First-principles data

Crystal, Space group, Case, Theory, Result
CoRe3(0001), P63/mmc, -, RPBE, DFT (RPBE) adsorption energy for N* -1.17 eV
KVN2, Cmce, -, hybrid DFT (HSE06), calculated band gap 2.15 eV
ScMoGe, Pnma, -, DFT (PBEsol), resistivity of a square wire of width 8 nm at 300 K 36.7 micro-ohm cm
Ga5CuSe4, I-4, neutral point defect V_{Cu}, r²SCAN+rVV10, change in net spin moment caused by a single vacancy 0.96 Bohr magnetons
Na6CrO8, P21/m, -, DFT (r2SCAN), calculated band gap 0.26 eV
Ca9Sb2(BO3)3As, P63/mcm, -, DFT (r2SCAN), magnetic moment per atom 0.00 μ_B/atom
ZnIn2SnAs4, I-42m, -, hybrid DFT (HSE06), enthalpy of formation -0.29 eV per atom
Cd7Mg16Sb2Te23(010), P1, -, DFT (r2SCAN), γ_surf 0.28 J/m2